Relaxed structures from a DFT study of interstitial In near the interface of amorphous HfO2 on amorphous In3GaZn2O8

They can include metastable forms and reference structures, such as a clean host or a free molecule. Learned potentials proposed many of the starting structures, and made any amorphous part.

A periodic cell (Ga10Hf40In31O160Zn20, charge +3), relaxed in r2SCAN:
261
Lattice="11 0 0 0 11 0 0 0 26.6804" pbc="T T T"
O 4.359 5.73 0.345
In 1.719 9.242 0.26
O 5.05 0.02 0.524
Ga 0.844 4.075 0.741
O 3.468 8.258 0.742
In 9.649 1.828 0.947
O 10.508 5.386 0.925
Zn 5.029 1.89 1.053
O 0.413 7.779 1.151
O 6.991 5.315 1.441
Zn 6.91 7.407 1.415
O 7.412 9.634 1.472
O 8.856 7.34 1.643
In 9.607 9.396 1.787
In 1.881 0.948 1.939
O 0.581 2.613 1.929
O 0.693 10.213 1.913
O 1.946 5.055 1.975
In 4.851 9.509 1.952
Zn 7.194 0.449 2.141
In 3.644 6.512 2.107
In 8.866 5.252 2.336
O 3.549 2.167 2.399
Zn 5.869 4.132 2.409
Ga 0.723 6.437 2.416
O 9.213 0.411 2.471
O 6.385 2.292 2.484
O 9.137 3.202 2.791
O 5.378 7.61 2.764
O 3.112 10.415 2.956
Zn 2.983 3.795 3.261
O 2.106 7.297 3.362
O 4.582 5.011 3.516
O 5.783 10.736 3.502
O 10.497 5.881 3.672
In 1.527 9.229 3.692
Zn 4.239 0.879 3.795
Zn 7.711 2.414 3.905
O 10.254 9.091 3.905
In 10.956 3.429 3.994
O 0.624 1.331 4.302
O 7.872 5.619 4.288
In 9.917 0.132 4.491
In 5.789 6.563 4.617
In 9.211 7.376 4.613
O 1.83 3.976 4.779
O 7.988 0.721 4.931
O 7.255 8.08 4.956
In 6.613 9.958 5.26
O 3.503 1.442 5.453
O 7.017 3.118 5.627
O 9.782 3.769 5.704
O 3.917 6.954 5.772
O 1.803 9.294 5.778
Ga 8.066 4.655 5.91
In 2.585 5.353 6.109
In 1.509 1.131 6.195
O 4.72 9.764 6.325
O 6.273 5.486 6.411
O 10.598 0.009 6.528
Zn 5.313 3.527 6.46
O 9.869 7.791 6.54
Ga 3.332 8.526 6.536
Ga 4.247 0.477 6.844
In 7.608 1.439 6.911
Zn 0.214 9.131 6.945
O 7.4 10.385 7.16
O 5.54 1.672 7.382
O 3.839 4.236 7.357
O 1.068 5.547 7.474
In 10.64 4.012 7.648
O 8.66 5.179 7.68
O 2.714 0.351 7.838
O 0.775 2.236 7.885
Zn 6.002 6.541 7.904
Ga 9.034 7.006 7.936
O 9.005 2.332 8.109
O 2.908 8.09 8.307
In 10.287 0.56 8.568
O 7.443 7.656 8.67
O 0.522 9.732 8.839
Zn 1.452 6.752 8.954
In 7.006 9.822 9.086
O 10.354 7.035 9.223
Zn 5.342 1.396 9.34
Zn 2.018 1.942 9.307
In 4.222 4.44 9.384
In 2.643 9.864 9.443
In 8.19 3.652 9.554
O 4.814 10.46 9.63
O 7.155 0.927 9.74
O 5.256 6.403 9.66
O 9.094 10.027 9.71
O 6.161 3.635 9.797
O 10.189 4.281 9.827
O 3.823 2.433 9.877
O 2.669 5.597 10.21
Ga 10.52 8.798 10.235
O 10.34 1.286 10.525
O 2.127 0.447 10.692
O 1.238 7.836 10.724
Ga 9.916 6.004 10.782
In 7.024 7.117 10.859
In 3.759 7.22 10.951
O 8.094 5.354 11.105
O 6.574 9.118 11.091
In 8.516 0.535 11.234
O 1.562 2.984 11.203
O 9.163 7.715 11.308
Ga 5.084 10.136 11.53
O 3.447 9.145 11.553
O 8.261 2.763 11.727
In 10.519 3.067 11.679
In 6.113 2.97 11.786
Zn 0.628 0.39 11.88
In 3.263 1.834 11.886
In 2.016 4.791 12.088
O 10.845 9.657 12.075
O 5.368 1.058 12.233
O 4.121 3.97 12.155
O 10.85 5.239 12.214
O 5.413 6.805 12.399
In 1.429 8.317 12.756
Zn 8.178 4.625 12.922
O 8.054 10.694 13.041
O 2.75 6.506 13.144
In 9.187 8.788 13.118
O 10.726 1.547 13.178
Ga 4.806 5.292 13.28
O 6.375 4.179 13.549
O 5.189 9.909 13.534
O 2.515 0.92 13.571
O 10.784 7.486 13.856
Zn 5.903 8.092 13.882
O 1.242 3.913 13.954
O 7.747 7.649 14.005
Hf 6.399 0.375 14.302
O 9.257 4.578 14.423
Hf 0.036 5.597 14.44
Zn 3.385 10.353 14.367
O 2.286 8.73 14.65
Hf 1.164 2.023 14.744
Zn 9.766 0.714 14.755
O 5.257 1.947 15.019
O 4.394 5.333 15.058
Hf 3.182 7.048 15.443
O 0.48 10.942 15.383
O 8.09 0.305 15.466
Zn 8.322 6.765 15.578
O 4.968 8.024 15.592
O 10.433 2.418 15.706
Hf 5.859 3.883 15.721
O 1.536 5.917 15.861
O 5.775 10.737 16.125
O 2.491 2.428 16.215
O 7.521 2.753 16.296
O 7.057 5.389 16.324
O 10.024 5.972 16.264
O 3.092 10.76 16.282
Hf 9.241 3.882 16.462
Hf 1.354 9.758 16.71
Hf 4.349 1.238 16.835
O 7.663 7.935 17.04
Hf 5.833 8.93 17.207
O 4.783 3.395 17.286
O 2.551 7.873 17.283
Hf 7.831 0.93 17.373
O 10.824 8.297 17.382
O 0.132 4.126 17.598
Hf 0.66 6.423 17.698
O 9.518 10.693 17.694
Hf 1.995 3.329 17.925
O 8.626 4.643 18.233
O 5.963 1.267 18.291
O 9.244 2.096 18.271
Hf 7.093 6.021 18.329
O 5.304 7.368 18.373
Hf 9.061 8.812 18.351
O 4.515 9.897 18.512
O 7.239 10.028 18.488
O 1.307 10.686 18.481
O 3.39 1.913 18.651
O 2.204 5.184 18.713
O 0.903 2.137 19.128
Hf 10.499 0.567 19.273
O 5.989 4.83 19.33
Hf 5.276 3.005 19.446
Hf 3.627 8.15 19.391
Hf 10.063 3.687 19.466
O 10.689 5.88 19.506
O 8.342 7.185 19.483
O 1.511 7.716 19.721
O 10.031 9.475 20.008
Hf 5.912 10.69 20.037
Hf 2.53 0.681 20.087
O 6.858 2.44 20.491
O 4.539 1.035 20.71
O 9.845 1.95 20.729
Hf 1.546 5.783 20.661
O 3.642 6.569 20.655
O 2.737 9.71 20.73
O 8.733 4.51 20.752
O 5.098 9.024 20.899
O 0.664 0.182 21.013
O 0.517 3.995 21.034
O 4.322 3.684 21.137
Hf 9.301 6.361 21.158
Hf 0.726 9.072 21.204
O 7.364 10.652 21.358
O 2.324 1.927 21.706
O 0.122 6.982 21.879
Hf 7.503 3.477 22.005
Hf 0.347 2.143 22.099
O 8.036 7.624 22.094
Hf 4.419 5.488 22.223
O 6.432 5.199 22.391
O 2.278 5.639 22.546
Hf 3.922 9.127 22.599
Hf 4.171 2.146 22.656
Hf 8.223 9.536 22.668
O 1.98 8.558 22.825
O 10.236 9.405 22.8
O 4.22 0.026 23.11
O 8.877 5.385 23.099
O 6.206 2.35 23.255
O 8.903 2.617 23.295
O 4.819 7.364 23.279
O 4.047 4.045 23.623
O 0.617 0.67 23.727
O 0.456 3.253 23.818
Hf 7.27 6.591 23.811
Hf 1.363 6.863 23.841
O 7.287 8.65 24.267
O 8.623 10.922 24.272
Hf 9.738 4.2 24.548
O 3.226 1.827 24.557
Hf 7.528 1.71 24.7
Hf 10.519 10.248 24.696
O 6.143 0.186 24.937
O 10.942 5.905 24.92
O 3.749 9.19 24.86
O 5.764 5.789 25.002
O 2.812 6.291 25.067
O 0.592 8.494 25.247
Hf 4.136 0.11 25.258
Hf 1.192 1.892 25.269
O 8.071 3.504 25.522
O 8.405 6.274 25.52
Hf 3.873 4.309 25.596
Hf 4.493 7.372 25.592
Hf 7.295 9.872 26.064
O 10.855 0.566 26.208
O 10.622 3.122 26.201
O 9.303 9.14 26.232
O 5.321 3.148 26.335
O 2.194 3.49 26.301
Zn 6.784 4.699 26.305
Hf 10.044 7.101 26.365
O 2.388 0.298 26.507
O 6.038 8.291 26.555
O 7.925 0.955 26.676

A periodic cell (Ga10Hf40In31O160Zn20, charge +3), relaxed in r2SCAN:
261
Lattice="11 0 0 0 11 0 0 0 26.6804" pbc="T T T"
O 4.365 5.739 0.339
In 1.722 9.244 0.256
O 5.064 0.015 0.513
Ga 0.842 4.081 0.736
O 3.471 8.262 0.731
In 9.635 1.832 0.931
O 10.504 5.387 0.906
Zn 5.026 1.881 1.056
O 0.415 7.776 1.139
O 6.998 5.314 1.423
Zn 6.91 7.398 1.415
O 7.402 9.642 1.478
O 8.858 7.344 1.633
In 9.604 9.395 1.77
In 1.875 0.945 1.939
O 0.586 2.612 1.92
In 4.852 9.51 1.944
O 0.683 10.212 1.895
O 1.944 5.065 1.958
In 3.637 6.521 2.097
Zn 7.187 0.437 2.184
In 8.876 5.243 2.31
O 9.214 0.407 2.447
O 3.551 2.151 2.412
Zn 5.869 4.135 2.391
Ga 0.722 6.441 2.412
O 6.392 2.289 2.46
O 9.137 3.188 2.757
O 5.373 7.616 2.754
O 3.106 10.404 2.931
Zn 2.995 3.803 3.237
O 2.097 7.313 3.348
O 4.573 5.025 3.468
O 5.755 10.726 3.523
O 10.5 5.876 3.663
In 1.516 9.239 3.677
Zn 4.206 0.862 3.816
Zn 7.702 2.439 3.88
O 10.257 9.082 3.892
In 10.968 3.373 3.963
O 7.888 5.615 4.229
O 0.643 1.269 4.28
In 9.911 0.119 4.456
In 5.752 6.581 4.608
In 9.207 7.367 4.58
O 1.82 3.952 4.734
O 7.963 0.676 4.859
O 7.264 8.082 4.902
In 6.592 9.928 5.27
O 3.448 1.295 5.495
O 7.005 3.116 5.604
O 9.765 3.656 5.655
O 3.826 6.943 5.702
Ga 8.071 4.643 5.827
O 1.792 9.384 5.775
In 2.552 5.311 6.087
In 1.494 0.981 6.197
O 6.306 5.534 6.321
O 4.734 9.692 6.384
O 9.871 7.782 6.521
Ga 3.297 8.499 6.513
O 10.544 10.994 6.516
Zn 5.436 3.633 6.745
In 7.611 1.428 6.782
Ga 4.247 0.406 6.892
Zn 0.181 9.132 6.915
O 7.411 10.378 7.185
O 5.565 1.602 7.359
O 3.73 4.203 7.367
O 1.002 5.497 7.442
In 10.633 3.922 7.599
O 8.742 5.148 7.571
O 2.737 0.265 7.94
O 0.772 2.155 7.888
Ga 9.11 6.938 7.912
O 8.948 2.248 8.08
Zn 6.144 6.181 8.069
O 2.766 8.09 8.251
In 10.229 0.579 8.565
O 6.168 4.184 8.711
O 7.509 7.491 8.714
Zn 1.427 6.703 8.918
O 0.339 9.726 8.854
In 6.976 9.56 9.019
Zn 2.117 1.886 9.236
Zn 5.417 1.418 9.284
O 10.389 6.999 9.262
In 8.04 3.696 9.371
In 4.155 4.483 9.392
In 2.474 9.749 9.516
O 5.165 10.547 9.648
O 10.046 4.216 9.825
O 5.169 6.482 9.758
O 8.884 10.17 9.753
O 3.908 2.449 9.881
O 7.039 1.955 10.228
O 2.581 5.613 10.226
Ga 10.416 8.782 10.252
O 10.272 1.303 10.538
O 2.116 0.439 10.673
O 1.317 8.011 10.707
Ga 9.822 5.909 10.768
In 6.933 7.013 10.946
O 7.952 5.2 11.138
In 3.679 7.217 11.069
O 6.637 9.03 11.138
O 1.56 2.964 11.207
In 8.441 0.653 11.287
O 9.114 7.63 11.285
O 3.547 9.222 11.447
Ga 5.192 10.116 11.555
In 10.483 3.046 11.721
Zn 0.593 0.374 11.819
In 3.288 1.816 11.86
In 6.24 2.884 11.97
O 10.728 9.653 12.027
O 4.245 3.971 12.061
In 1.983 4.761 12.096
O 10.801 5.223 12.209
O 5.359 1.006 12.312
O 8.372 2.665 12.349
O 5.353 6.806 12.489
In 1.325 8.334 12.783
Zn 8.203 4.581 13.019
O 7.979 10.655 13.019
O 2.658 6.523 13.097
In 9.076 8.772 13.077
O 10.819 1.491 13.186
Ga 4.818 5.248 13.305
O 2.587 0.956 13.587
O 6.37 4.203 13.648
O 5.206 9.866 13.574
O 10.714 7.505 13.858
O 1.237 3.933 13.963
O 7.728 7.573 14.01
Zn 5.899 8.066 13.955
Hf 6.396 0.367 14.329
Zn 3.402 10.36 14.36
O 9.253 4.677 14.522
Hf 0.042 5.628 14.471
O 2.288 8.738 14.61
Zn 9.786 0.756 14.749
Hf 1.2 2.018 14.748
O 5.275 1.955 15.064
O 4.336 5.327 15.06
O 0.509 10.97 15.404
O 8.111 0.347 15.456
Hf 3.179 7.072 15.45
Zn 8.339 6.75 15.612
O 10.454 2.447 15.685
O 4.963 8.017 15.65
Hf 5.855 3.903 15.783
O 1.542 5.943 15.869
O 2.507 2.421 16.235
O 5.804 10.738 16.155
O 7.528 2.794 16.337
O 10.06 6.009 16.323
O 3.118 10.745 16.282
O 7.004 5.44 16.372
Hf 9.277 3.889 16.498
Hf 1.364 9.782 16.737
Hf 4.353 1.231 16.86
O 7.681 7.962 17.046
Hf 5.85 8.942 17.241
O 4.747 3.416 17.327
O 2.556 7.892 17.282
Hf 7.844 0.951 17.375
O 10.846 8.331 17.401
O 0.16 4.129 17.613
Hf 0.682 6.454 17.723
O 9.528 10.716 17.699
Hf 2.027 3.341 17.942
O 8.643 4.669 18.248
O 5.976 1.286 18.299
O 9.268 2.121 18.263
Hf 7.102 6.039 18.366
O 5.327 7.391 18.421
Hf 9.075 8.832 18.36
O 4.525 9.922 18.529
O 7.255 10.05 18.51
O 1.321 10.708 18.497
O 3.398 1.904 18.668
O 2.224 5.2 18.729
O 0.922 2.155 19.148
Hf 10.511 0.588 19.282
O 6.003 4.836 19.354
Hf 3.644 8.173 19.419
Hf 5.279 3.014 19.466
Hf 10.084 3.706 19.48
O 10.706 5.892 19.517
O 8.366 7.21 19.497
O 1.523 7.73 19.725
O 10.043 9.501 20.015
Hf 2.537 0.697 20.112
Hf 5.927 10.718 20.054
O 6.869 2.443 20.497
O 4.549 1.057 20.728
O 9.851 1.967 20.73
Hf 1.561 5.795 20.673
O 3.652 6.593 20.677
O 2.744 9.724 20.744
O 8.741 4.525 20.753
O 5.108 9.048 20.913
O 0.669 0.197 21.026
O 0.523 4.012 21.05
O 4.32 3.7 21.146
Hf 9.315 6.372 21.171
Hf 0.732 9.086 21.215
O 7.375 10.673 21.374
O 2.327 1.945 21.724
O 0.135 6.995 21.885
Hf 7.515 3.489 22.007
Hf 0.347 2.154 22.111
O 8.042 7.63 22.098
Hf 4.429 5.5 22.238
O 6.44 5.208 22.392
O 2.287 5.647 22.556
Hf 3.928 9.139 22.613
Hf 4.177 2.162 22.669
Hf 8.229 9.542 22.673
O 1.987 8.569 22.832
O 10.243 9.409 22.801
O 4.216 0.04 23.113
O 8.884 5.39 23.099
O 6.214 2.365 23.254
O 8.919 2.625 23.289
O 4.829 7.374 23.285
O 4.054 4.056 23.632
O 0.621 0.679 23.729
O 0.466 3.264 23.826
Hf 7.275 6.599 23.814
Hf 1.369 6.873 23.846
O 7.291 8.659 24.27
O 8.633 10.93 24.262
O 3.232 1.84 24.564
Hf 9.744 4.208 24.551
Hf 7.537 1.71 24.691
Hf 10.523 10.255 24.698
O 6.146 0.191 24.923
O 10.946 5.912 24.916
O 3.756 9.198 24.858
O 5.769 5.792 24.997
O 2.815 6.299 25.071
O 0.592 8.502 25.245
Hf 4.14 0.119 25.259
Hf 1.197 1.896 25.274
O 8.075 3.504 25.517
O 8.409 6.274 25.515
Hf 3.872 4.316 25.604
Hf 4.501 7.377 25.592
Hf 7.288 9.885 26.069
O 10.858 0.57 26.208
O 10.623 3.123 26.199
O 9.299 9.148 26.226
O 5.315 3.154 26.347
O 2.195 3.493 26.305
Zn 6.782 4.693 26.294
Hf 10.044 7.108 26.359
O 2.392 0.303 26.506
O 6.044 8.292 26.556
O 7.927 0.954 26.656

A periodic cell (Ga10Hf40In31O160Zn20, charge +3), relaxed in r2SCAN:
261
Lattice="11 0 0 0 11 0 0 0 26.6804" pbc="T T T"
O 7.929 0.947 0.006
O 4.369 5.72 0.343
In 1.73 9.24 0.263
O 5.06 0.006 0.533
Ga 0.856 4.066 0.739
O 3.476 8.251 0.752
In 9.661 1.818 0.944
O 10.524 5.38 0.924
Zn 5.038 1.88 1.044
O 0.422 7.773 1.155
O 6.994 5.307 1.446
Zn 6.926 7.406 1.419
O 7.434 9.618 1.476
O 8.871 7.332 1.668
In 9.634 9.387 1.793
O 0.592 2.607 1.929
O 0.724 10.195 1.938
In 1.891 0.938 1.966
O 1.956 5.036 1.987
In 4.856 9.5 1.964
Zn 7.212 0.431 2.139
In 3.659 6.497 2.103
In 8.876 5.242 2.325
O 3.56 2.163 2.398
Zn 5.88 4.114 2.413
Ga 0.739 6.429 2.414
O 9.237 0.401 2.477
O 6.381 2.269 2.495
O 9.143 3.192 2.78
O 5.389 7.6 2.771
O 3.135 10.412 2.997
Zn 2.99 3.783 3.276
O 2.129 7.273 3.37
O 4.589 4.999 3.521
O 5.812 10.715 3.515
O 10.52 5.853 3.672
In 1.567 9.205 3.731
Zn 4.289 0.891 3.786
Zn 7.733 2.382 3.893
O 10.287 9.083 3.917
In 10.964 3.444 3.978
O 0.662 1.341 4.291
O 7.895 5.614 4.275
In 9.963 0.129 4.497
In 5.805 6.547 4.609
In 9.23 7.366 4.605
O 1.845 3.934 4.817
O 8.026 0.696 4.933
O 7.268 8.056 4.991
In 6.64 9.943 5.277
O 3.571 1.491 5.445
O 7.03 3.089 5.603
O 9.794 3.752 5.699
O 1.836 9.169 5.824
Ga 8.072 4.634 5.889
O 3.971 6.932 5.853
In 2.609 5.341 6.122
In 1.55 1.273 6.185
Zn 5.308 3.486 6.433
O 6.281 5.431 6.375
O 4.741 9.758 6.352
O 10.667 0.043 6.531
O 9.878 7.814 6.527
Ga 3.38 8.501 6.609
Ga 4.269 0.482 6.833
In 7.634 1.439 6.9
Zn 0.229 9.149 6.943
O 7.424 10.39 7.176
O 5.57 1.66 7.393
O 3.843 4.198 7.358
O 1.08 5.576 7.469
In 10.632 4.05 7.645
O 8.665 5.195 7.65
O 2.712 0.38 7.784
Zn 6.072 6.531 7.839
O 0.795 2.296 7.894
Ga 9.029 7.027 7.911
O 9.015 2.329 8.115
O 3 8.099 8.44
In 10.319 0.575 8.57
O 7.447 7.676 8.651
O 0.544 9.726 8.849
Zn 1.395 6.733 8.984
In 7.03 9.836 9.105
O 10.329 7.048 9.207
Zn 5.359 1.408 9.347
Zn 1.973 2.06 9.373
In 4.256 4.422 9.381
In 2.634 9.984 9.415
In 8.219 3.639 9.577
O 5.32 6.35 9.585
O 4.79 10.492 9.642
O 9.117 10.047 9.714
O 7.157 0.914 9.801
O 6.188 3.605 9.803
O 10.204 4.302 9.823
O 3.829 2.435 9.881
O 2.715 5.616 10.202
Ga 10.52 8.8 10.247
O 10.378 1.321 10.521
In 3.788 7.356 10.601
O 2.116 0.51 10.702
Ga 9.925 6.026 10.784
O 1.161 7.751 10.755
In 7.016 7.099 10.864
O 8.099 5.353 11.108
O 6.5 9.077 11.052
O 1.582 3.045 11.197
In 8.574 0.55 11.258
O 9.14 7.726 11.297
O 3.393 9.135 11.521
Ga 5.046 10.136 11.534
O 8.298 2.766 11.734
In 10.551 3.094 11.723
In 6.153 2.941 11.789
Zn 0.642 0.388 11.911
In 3.271 1.874 11.91
In 2.047 4.853 12.086
O 10.839 9.661 12.068
O 4.134 3.974 12.153
O 10.857 5.258 12.211
O 5.358 1.062 12.252
O 5.28 6.825 12.335
In 1.418 8.312 12.765
Zn 8.228 4.652 12.932
O 8.021 10.659 13.019
In 9.162 8.777 13.122
O 10.703 1.537 13.185
Ga 4.882 5.279 13.242
O 2.424 6.468 13.393
O 6.422 4.18 13.527
O 5.153 9.898 13.511
O 2.498 0.915 13.56
O 1.226 3.876 13.926
O 10.732 7.528 13.895
Zn 5.849 8.069 13.852
O 7.694 7.597 13.952
Hf 6.381 0.362 14.29
O 9.323 4.6 14.415
Hf 0.116 5.637 14.44
Zn 3.367 10.354 14.382
O 2.263 8.752 14.684
Zn 9.762 0.711 14.783
Hf 1.159 2.021 14.753
O 5.271 1.955 15.009
O 4.415 5.335 15.004
Hf 3.15 7.014 15.422
O 0.471 10.94 15.381
O 8.069 0.311 15.455
Zn 8.341 6.775 15.549
O 4.937 8.011 15.577
O 10.431 2.41 15.725
Hf 5.876 3.888 15.713
O 1.56 5.845 15.95
O 5.74 10.722 16.097
O 2.496 2.45 16.208
O 7.54 2.768 16.29
O 7.075 5.395 16.306
O 10.048 5.992 16.261
O 3.074 10.789 16.291
Hf 9.263 3.91 16.448
Hf 1.351 9.749 16.701
Hf 4.345 1.255 16.823
O 7.659 7.938 17.017
Hf 5.817 8.918 17.184
O 4.799 3.408 17.274
O 2.526 7.873 17.29
Hf 7.832 0.946 17.369
O 10.813 8.308 17.387
O 0.115 4.119 17.617
Hf 0.658 6.443 17.726
O 9.511 10.698 17.687
Hf 1.98 3.338 17.924
O 8.625 4.644 18.228
O 5.96 1.27 18.273
O 9.233 2.087 18.295
Hf 7.096 6.02 18.316
Hf 9.046 8.818 18.343
O 5.297 7.36 18.358
O 4.51 9.884 18.505
O 7.227 10.029 18.469
O 1.303 10.681 18.482
O 3.39 1.927 18.643
O 2.2 5.17 18.744
O 0.902 2.131 19.131
Hf 10.495 0.56 19.273
O 5.992 4.832 19.325
Hf 5.276 3.008 19.438
Hf 3.617 8.14 19.376
Hf 10.052 3.68 19.473
O 10.681 5.872 19.522
O 8.338 7.185 19.475
O 1.497 7.703 19.719
O 10.024 9.474 20.005
Hf 5.907 10.678 20.024
Hf 2.528 0.676 20.071
O 6.854 2.436 20.487
O 4.538 1.024 20.7
O 9.844 1.941 20.74
Hf 1.54 5.772 20.673
O 3.637 6.574 20.664
O 2.733 9.699 20.72
O 8.724 4.509 20.756
O 5.097 9.016 20.892
O 0.666 0.175 21.013
O 0.51 3.986 21.045
O 4.328 3.679 21.136
Hf 9.297 6.36 21.156
Hf 0.723 9.067 21.2
O 7.359 10.642 21.35
O 2.329 1.918 21.7
O 0.118 6.977 21.889
Hf 7.499 3.468 22.004
Hf 0.353 2.133 22.096
O 8.032 7.623 22.094
Hf 4.422 5.482 22.219
O 6.435 5.194 22.394
Hf 4.173 2.134 22.649
O 2.281 5.63 22.555
Hf 3.923 9.118 22.588
Hf 8.22 9.536 22.667
O 1.979 8.554 22.821
O 10.233 9.402 22.799
O 4.227 0.014 23.109
O 8.882 5.384 23.107
O 6.207 2.34 23.258
O 8.898 2.614 23.3
O 4.82 7.359 23.281
O 4.051 4.036 23.619
O 0.624 0.659 23.732
O 0.46 3.239 23.821
Hf 7.277 6.586 23.812
Hf 1.369 6.86 23.842
O 7.292 8.646 24.272
O 8.625 10.918 24.278
Hf 9.746 4.188 24.545
O 3.231 1.815 24.554
Hf 7.527 1.709 24.707
Hf 10.522 10.239 24.695
O 6.147 0.179 24.946
O 10.946 5.899 24.919
O 3.746 9.181 24.864
O 5.77 5.783 25.001
O 2.817 6.286 25.073
Hf 4.142 0.1 25.259
Hf 1.201 1.879 25.273
O 0.598 8.487 25.251
O 8.083 3.499 25.533
O 8.406 6.278 25.532
Hf 3.884 4.301 25.59
Hf 4.499 7.367 25.59
Hf 7.304 9.863 26.068
O 10.866 0.55 26.215
O 10.632 3.112 26.203
O 9.312 9.13 26.237
O 5.334 3.137 26.328
O 2.204 3.485 26.297
Zn 6.793 4.7 26.305
Hf 10.055 7.093 26.363
O 2.4 0.295 26.52
O 6.044 8.284 26.562
